Calculated properties

## amorphous In-Ga-Zn oxide (In:Ga:Zn = 1:3:6), O atom (neighbours Ga at 1.80 Å (which has 4 O), Zn at 1.91 Å (4 O), Zn at 2.00 Å (4 O); 2.57 Å from the defect) at interstitial H (charge 0; as H on metal; nearest metals Zn at 1.7 Å, Zn at 1.7 Å, Ga at 2.5 Å, Zn at 2.9 Å and In at 3.4 Å)
LAK on r2SCAN geometries results
remark: a learned potential made the glass; the structure isn't a minimum in HSE06; this form is never the stable one in HSE06
net s spin on the atom (in its PAW sphere): 0.002 electrons
net p spin on the atom (in its PAW sphere): 0.080 electrons

## erbium-doped wurtzite AlN (25% of cation sites), stress-free, single Al36Er12N48 special quasirandom structure, collective polarization reversal through the hexagonal-BN-like intermediate
r2SCAN+rVV10 results
remark: 4f levels left out
volume per cation site (at the transition state): 22.85 Å³
c/a ratio (at the transition state): 1.290
theoretical band gap (at the transition state): 2.08 eV

## gas-phase reaction Hf(CH3)2Cp2 + Si(OH)(CH3)(OSiH3)2 → Hf(OSi(CH3)(OSiH3)2)(CH3)2Cp + CpH, second reactant: a molecular model of a silanol beside a methyl; surface modeled: a low-k organosilicate
transition-state theory with Eckart tunneling on ωB97M-V//ωB97X-D3(BJ) results
remark: not checked against measurements; part of the path wasn't followed, so the barrier may be higher
log10 of the reaction probability per collision (100 °C, high-pressure limit): -15.2
log10 of the reaction probability per collision (200 °C, high-pressure limit): -13.7
log10 of the reaction probability per collision (300 °C, high-pressure limit): -12.7
log10 of the reaction probability per collision (400 °C, high-pressure limit): -11.9

## V/o-Hf0.5Zr0.5O2/V stack in short circuit ((001)-oriented Pca2_1 film, (110)-oriented metal), t_FE = 8 cation layers, cation-ordered, V (bcc) strained to the FE, abrupt interfaces, single domain, P referenced to Fm-3m fluorite
LDA on r2SCAN+rVV10 geometries results
remark: the same calculation in HSE06 missed its lab check
electron barrier (interface that the polarization points away from): 0.84 eV
electron barrier (interface that the polarization points toward): 0.45 eV
hole barrier (interface that the polarization points away from): 3.14 eV
hole barrier (interface that the polarization points toward): 3.54 eV

## free-standing (100) slab of nonpolar orthorhombic (Pbcn) Hf0.5Zr0.5O2 with 6 cation layers, indexed with a = 4.9 Å, b = 5.7 Å, c = 5.2 Å, alternating Hf/Zr layers, coverage of 2 H2O per 30 Å² surface cell on each side
r2SCAN on r2SCAN+rVV10 geometries results
remark: the same calculation in r2SCAN+rVV10 missed its lab check
surface energy (mean of both faces, relative to the crystal and free H2O at 0 K): -0.07 J/m²
energy change from the bare film (per H2O taken up, negative if favorable): -1.947 eV

## lone Ir adatom on Mo(110) with 0.5 ML of O preadsorbed at threefold hollows in a (2×1) pattern
transition-state theory on r2SCAN+rVV10 results
remark: this method missed its lab check on barriers; the adatom is metastable, as it's lower once it enters or rearranges the surface
rate per path of hopping in the easiest direction (25 °C): 1.3e-06 s⁻¹
rate per path of hopping in the easiest direction (100 °C): 0.0061 s⁻¹
rate per path of hopping in the easiest direction (250 °C): 91 s⁻¹
rate per path of hopping in the easiest direction (400 °C): 19000 s⁻¹

## am-InGaZnO4, O atom (neighbours Ga at 1.88 Å (which has 4 O), Zn at 1.97 Å (4 O), In at 2.06 Å (4 O); 2.78 Å from the defect) at an O vacancy (charge +2; the missing O was bonded to 3 In and 1 Ga; nearest metals Ga at 2.1 Å, In at 2.3 Å, In at 2.4 Å, In at 2.5 Å and Zn at 3.1 Å)
r2SCAN meta-GGA results
remark: such values missed their lab check; a learned potential made the glass; includes a lasting rearrangement of the glass; the sign means little, as η is near 1
quadrupole coupling C_Q of ¹⁷O: -3.85 MHz
field-gradient asymmetry η: 0.93

## hydroxylated monoclinic HfO2(-111) slab carrying 2.3 bridging and 2.3 terminal OH groups per square nanometer, band of the bend of OH bonded to two Hf (the higher in wavenumber of 2 such; 2 modes per cell) at the reacting site before the step O-H* + SiMe3(NMe2) → O-SiMe3* + HNMe2, cell area 1.3 nm²
r2SCAN+rVV10 results
remark: such values missed their lab check in r2SCAN+rVV10
harmonic wavenumber (intensity-weighted mean): 1084 cm-1
harmonic wavenumber with D in place of H: 786 cm-1

## hydrogenated amorphous carbon with 36 atomic percent hydrogen (simulated as C96H54), reaction C=C + H2O → C(OH)-CH of one molecule with one C=C bond, at one 1.35 Å bond picked for a low transition state, with the attacked C bonded to 3 C, and the double bond's other C to 3 C at angles of 109° and 115° to the bond
r2SCAN+rVV10 results
remark: the glass is a bond-switching model
theoretical gap of the cell at Γ (before the molecule comes): 2.04 eV
theoretical gap of the cell at Γ (with the molecule beside it, before it reacts): 2.01 eV
theoretical gap of the cell at Γ (at the transition state): 0.80 eV
theoretical gap of the cell at Γ (in the product): 2.03 eV

## Si44N62H26 model of a-SiN:H with 20% hydrogen content, one triplet O2 molecule, bottleneck of one cell, ring atoms: 8 Si and 8 N, center to nearest atom of unperturbed glass: 1.37 Å, shortest contact: 1.90 Å for O–H
rev-vdW-DF2 on r2SCAN+rVV10 geometries results
remark: not checked against measurements; the glass is a bond-switching model; the search can miss sites where the gas takes an electron or reacts; for the intact gas, which may also react with the glass
barrier to permeation (highest point of the easiest path through the glass, relative to the free gas): 1.60 eV
barrier to diffusion (highest point of the easiest path through the glass, relative to the lowest site): 1.57 eV

## reaction MoF(NH2)(g) + e⁻ → Mo(NH2)⁺(g) + F⁻(g) + e⁻
PBE0-D3(BJ)//ωB97X-D3(BJ) results
remark: not checked against measurements
thermochemical threshold energy at 0 K: 9.01 eV

## inward diffusion of N at the W(110) surface, the most weakly bound atom of an adsorbed layer of 5.3 N atoms/nm² (3 per cell), with the others left on the surface, from its most stable site up to 2.15 Å deep to that 2.15 to 4.3 Å deep
r2SCAN+rVV10 on rescaled rev-vdW-DF2 geometries results
remark: not checked against measurements
overall barrier (without zero-point energy): 2.31 eV

## OH-terminated α-cristobalite SiO2(101) bearing 4.9 single Si–OH groups per square nanometer, N atom (in C7H20HfN3; bonded to H, C and Hf; accepting an H bond from O) of the adsorbed product of the step O-Hf(NEtMe)3* + MeNH2 → O-Hf(NHMe)(NEtMe)2* + HNEtMe (earlier: Hf(NEtMe)4 binds at O-H and loses NEtMe as HNEtMe), θ = 0.61 nm⁻²
r2SCAN ΔSCF on r2SCAN+rVV10 geometries results
remark: its lab check passed, but had no case like this; the product may have lower forms
core-level N 1s binding energy (from the vacuum level of the adsorbate-free surface, calibrated to one measured line): 403.31 eV

## the gas-phase dissociation NBr2 → NBr + Br
PBE0-D3(BJ)//ωB97X-D3(BJ) results
remark: not checked against measurements
bond dissociation energy at 0 K: 1.62 eV

## reaction Ti(CH3)Cl3(g) + 7/4 Si2H6(g) → TiSi2(s) + 3/2 SiCl2(g) + 19/4 H2(g) + CH4(g)
r2SCAN+rVV10//rev-vdW-DF2 results
remark: this method missed its lab check, putting depositions too far uphill
electronic reaction energy: 1.03 eV
reaction free energy with each gas at 1 bar (200 °C): -1.39 eV
reaction free energy with each gas at 1 bar (300 °C): -1.86 eV
reaction free energy with each gas at 1 bar (400 °C): -2.33 eV

## electron-induced fragmentation of a free Li(OH) molecule into a singly charged lithium cation, neutral OH and 2 outgoing electrons
ωB97M-V//ωB97X-D3(BJ) results
remark: not checked against measurements
thermochemical threshold energy at 0 K: 9.74 eV

## polar orthorhombic (Pca21) ZrO2 with Co on 9.38% of the cation sites and compensating vacancies on 4.69% of the O sites, fully relaxed (zero stress), one Zr29Co3O61 SQS realization, single ferroelectric domain, Voigt axes 1 ∥ long lattice vector and 3 ∥ P counted from fluorite
r2SCAN+rVV10 results
remark: not checked against measurements
piezoelectric constant d33: -1.0 pm/V
piezoelectric constant d31: 1.0 pm/V
piezoelectric constant d32: -3.3 pm/V
piezoelectric constant d15: 0.2 pm/V
piezoelectric constant d24: 11.2 pm/V
piezoelectric constant d33,f of a clamped film (along c): -2.02 pm/V

## *MoO2Cl → *MoO2 + *Cl on Mo5Si3(110) (Si-terminated)
RPBE//rev-vdW-DF2 results
remark: this method puts whole depositions too far uphill
reaction energy (each species adsorbed separately): -0.30 eV

## free-standing 2H-MoTe2 monolayer containing Zr_Mo beside V_Te
rev-vdW-DF2 results
remark: such values missed their lab check
transition level above valence band (+1/0): -0.11 eV
transition level below conduction band (+1/0): 1.22 eV
transition level relative to the vacuum level (+1/0): -5.19 eV
transition level above valence band (0/-1): 0.36 eV
transition level below conduction band (0/-1): 0.75 eV
transition level relative to the vacuum level (0/-1): -4.72 eV

## perfect crystal of fcc Cu, uniaxial tensile strain perpendicular to (210) at 0 K, no Poisson contraction or shear, minimal cell precluding slip, positive in tension
DFT (PBEsol) results
normal stress (at 33.75% strain): 23.6 GPa
normal stress (at 34.5% strain): 23.5 GPa
normal stress (at 36% strain): 23.5 GPa
normal stress (at 39% strain): 23.4 GPa
normal stress (at 42% strain): 23.3 GPa

## Ru occupying a Ni site at the coincidence-site-lattice Σ9 (221)[1-10] symmetric tilt boundary in CsCl-type NiAl, one impurity atom per 0.74 nm²
RPBE results
remark: not checked against measurements; the cut leaves faces that lie above the crystal's plain ones
Rice-Wang change in the work of separation per solute atom (negative if embrittling) (solute left where the cleavage finds it): 0.50 eV

## orthorhombic SmAlO3
DFT (PBEsol) results
remark: this method missed its lab check; 4f levels left out
theoretical band gap: 4.73 eV

## gaseous Sc(MeCp)3
PBE0-D3(BJ) results
shortest Sc-C distance (centre to ligand): 2.496 Å
longest Sc-C distance (centre to ligand): 2.647 Å
intrinsic atomic orbital charge on the central Sc: 1.32 e
Bader charge on the central Sc: 1.82 e

## splitting of a free ZnFCl molecule into neutral ZnCl and F fragments
PBE0-D3(BJ)//ωB97X-D3(BJ) results
remark: not checked against measurements
bond dissociation energy at 0 K: 4.99 eV